According to HSE06, a C substitutional on B in zinc-blende BP (space group F-43m) (net charge +1 e) has a C–P interatomic distance (4 closest P neighbours) of 1.92 Å and a C–P bond-stretching stiffness for each of the 4 P atoms closest to C of 7.6 eV/Å².
According to PBEsol, C on Al's site in zinc-blende AlP (space group F-43m) (charge +1) has a C–P interatomic distance (4 closest P neighbours) of 1.98 Å and a C–P bond-stretching stiffness for each of the 4 P atoms closest to C of 4.6 eV/Å².
According to r2SCAN, a C substitutional on Ga in zinc-blende GaP (net charge +1 e) has a C–P interatomic distance (4 closest P neighbours) of 1.99 Å and a C–P bond-stretching stiffness for each of the 4 P atoms closest to C of 4.0 eV/Å².